1. slab model of the orthorhombic Pca21 HfO2 (101) surface (free-standing, 8 cation layers), ε_biaxial = +3%, 1 OH⁻(ads) on P+ and 1 H⁺(ads) on P− per cell of area 39 Å², polar axis ∥ [001]: r2SCAN+rVV10 (remark: not checked against measurements) cation interlayer distance d_7,8, counted from the positive polar face 1.538 Å
2. slab model of the orthorhombic Pca21 ZrO2 (001) surface (free-standing, 12 cation layers), polarized along c, with F⁻ adsorbates on the positive surface and fluorine substituted for oxygen on the negative, each at a coverage of 1 per 27 Å²: r2SCAN+rVV10 (remark: not checked against measurements) cation interlayer distance d_7,8, counted from the positive polar face 2.540 Å, cation interlayer distance d_8,9, counted from the positive polar face 2.542 Å, cation interlayer distance d_9,10, counted from the positive polar face 2.538 Å, cation interlayer distance d_10,11, counted from the positive polar face 2.557 Å, cation interlayer distance d_11,12, counted from the positive polar face 2.518 Å
3. slab model of the orthorhombic Pca21 Hf0.5Zr0.5O2 (111) surface (free-standing, 8 cation layers), c as the polar axis, Hf and Zr alternating plane by plane, 45 Å² slab cell with 1 × (F replacing O on its negative face plus F⁻ added on its positive face): r2SCAN+rVV10 (remark: not checked against measurements) cation interlayer distance d_7,8, counted from the positive polar face 2.937 Å